Calculated properties

formula	symmetry	case	theory	strain energy E_s [meV per atom]	applied uniaxial stress (σ > 0 for tension) [GPa]
WO3	Pm-3m	-1% uniaxial strain along [110]	DFT-PBEsol	1.047	-2.309